Calculated properties

orthorhombic LaBiO2IBr [Imm2, #44] was studied in DFT (LDA) (remark: doubtful: it includes the strain energy of another functional's geometry), where its energy of mixing from LaBiO2I2 and LaBiO2Br2 in the P4mm structure equals 10.86 meV/atom.